* gallium mononitride (GaN), complex formed by the beryllium interstitial and manganese incorporated on the gallium sublattice (Be_{i}–Mn_{Ga}), charge +2, spin 2, about Cs symmetry, nucleus: Ga with 4 N at 1.94 to 1.98 Å, 3.22 Å from the atom with the most spin: HSE06 nuclear quadrupole coupling constant (NQCC) of gallium-69 8.26 MHz, η_EFG 0.23, N↑ − N↓ in the atom's Voronoi cell 0.006 electrons, s-orbital spin population in the atom's PAW sphere 0.004 electrons, p contribution to the site's PAW-sphere spin magnetisation 0.004 electrons, d-orbital spin population in the atom's PAW sphere -0.001 electrons
* beta-gallium sesquioxide, strontium incorporated on the gallium sublattice (SrGa), charge +2, spin 3/2, on the Ga site with 6 O at a mean 2.00 Å, about Cs symmetry, nucleus: Ga with 4 O at 1.81 to 1.87 Å, 3.89 Å from the atom with the most spin, mean of 2 alike: PBEsol on HSE06 geometries (remark: a lower, rearranged state exists; a state with opposed spins is lower; the ground state is unsure; the sign means little, as η is near 1) nuclear quadrupole coupling constant (NQCC) of gallium-69 -28.5 MHz
* monoclinic indium gallium zinc oxide (InGaZnO4) (No. 10), complex formed by a gallium vacancy defect and tungsten incorporated on the indium sublattice (VGa–WIn), Ga and Zn ordered in rows, charge -1, spin 1/2, on the In site with 6 O at a mean 2.19 Å, about C1 symmetry, nucleus: Ga with 5 O at 1.85 to 2.15 Å, 3.67 Å from the atom with the most spin: HSE06 (remark: sensitive to the k-mesh) nuclear quadrupole coupling constant (NQCC) of gallium-69 18.1 MHz, η_EFG 0.18, N↑ − N↓ in the atom's Voronoi cell 0.002 electrons, s-orbital spin population in the atom's PAW sphere 0.001 electrons, p contribution to the site's PAW-sphere spin magnetisation 0.001 electrons
* α-Al2O3 (R-3c), Ga on Al's site next to Ga on Al's site, charge -1, spin 1/2, about C1 symmetry, nucleus: Ga with 4 O at 1.98 to 2.27 Å, part of the defect and with the most spin: r2SCAN on HSE06 geometries (remark: this charge is never the stable one) nuclear quadrupole coupling constant (NQCC) of gallium-69 21.7 MHz, N↑ − N↓ in the atom's Voronoi cell 0.424 electrons